First-principles data

Ag6Au2Al [C2/m]
functional: DFT (r2SCAN)
occupation n_4d per Ag atom: 9.9
Ag 4d-band center vs. E<sub>F</sub> (occupied states): -4.81 eV
occupation n_5d per Au atom: 9.7
Au 5d-band center vs. E<sub>F</sub> (occupied states): -4.96 eV
occupation n_3p per Al atom: 2.6
Al 3p-band center vs. E<sub>F</sub> (occupied states): -4.19 eV

CaRuRhC<sub>2</sub> [I-4m2], 99Ru nuclear gamma resonance (NGR) spectrum
functional: DFT (r2SCAN)
Ru IS vs. Ru metal: -0.30 mm/s
eQV_zz(Ru): 0.62 mm/s
electric field gradient (EFG) V<sub>zz</sub> at ruthenium nuclei: 8.00 ×10²¹ V/m²
Ru quadrupolar asymmetry parameter η<sub>Q</sub>: 0.00

K<sub>2</sub>ZnSiO<sub>4</sub> [Pca2<sub>1</sub>]
functional: DFT (r2SCAN)
bulk elastic modulus: 70 GPa

Na2W4O13 [C2/m]
functional: DFT (r2SCAN)
hole mass along the b-axis: 1.2 mₑ

MgZrAgIn [Pmmm]
functional: DFT (r2SCAN)
average imaginary part of the interband relative permittivity (800–2500 nm): 24

Tl<sub>3</sub>Y<sub>2</sub>SbS<sub>6</sub> [C2/m]
functional: r2SCAN+rVV10 shifted to the HSE06 gap
static refractive index n(0): 2.98
optical permittivity ε<sub>opt</sub>: 8.89
refractive index at a wavelength of 589 nm: 3.59
long-wavelength birefringence: 0.035
birefringence at 589 nm: 0.153
direct optical absorption onset E<sub>onset</sub> at 1 μm⁻¹: 1.83 eV

CaMgCl<sub>4</sub> [P2/m]
functional: r2SCAN+rVV10 shifted to the HSE06 gap
static refractive index n(0): 1.69
optical permittivity ε<sub>opt</sub>: 2.85
refractive index at a wavelength of 589 nm: 1.71
long-wavelength birefringence: 0.038
birefringence at 589 nm: 0.041
Abbe coefficient: 49

Ca<sub>2</sub>Co(BO<sub>3</sub>)<sub>2</sub> [C2/m]
functional: r2SCAN+U
occupation n_3d per Co atom: 7.2
occupied Co 3d band centre relative to the VBM: -2.28 eV
occupation n_2p per B atom: 1.1
occupied B 2p band centre relative to the VBM: -4.97 eV
occupation n_2p per O atom: 5.1
occupied O 2p band centre relative to the VBM: -3.21 eV

Ba<sub>2</sub>Cu<sub>2</sub>O<sub>3</sub> [C2/m]
functional: DFT (r2SCAN)
elastic stiffness constant C<sub>11</sub>: 103 GPa
elastic stiffness constant C<sub>12</sub>: 35.5 GPa
elastic stiffness constant C<sub>13</sub>: 62.1 GPa
elastic stiffness constant C<sub>22</sub>: 71.3 GPa
elastic stiffness constant C<sub>23</sub>: 33.2 GPa
elastic stiffness constant C<sub>33</sub>: 64.8 GPa

Hf<sub>3</sub>PSe<sub>3</sub> [I4<sub>1</sub>32]
functional: DFT (r2SCAN)
calculated energy gap: 0.13 eV

matlockite-type PbBrF
functional: hybrid DFT (HSE06)
calculated lowest direct bandgap: 3.52 eV
calculated band gap including spin-orbit coupling: 3.19 eV
calculated direct gap E<sub>g</sub>,dir with spin-orbit coupling included: 3.19 eV

Bi<sub>2</sub>GeO<sub>5</sub> [C2/c]
functional: r2SCAN shifted to the HSE06 gap
direct optical absorption onset E<sub>onset</sub> at 1 μm⁻¹: 3.94 eV
calculated excess of the optical onset over the energy gap: 0.11 eV
direct optical absorption onset E<sub>onset</sub> at 10 μm⁻¹: 4.31 eV
589 nm absorption coefficient due to k-conserving transitions: 0.00 per μm
ideal solar cell efficiency η (thickness L = 0.5 μm, direct absorption): 0.1 %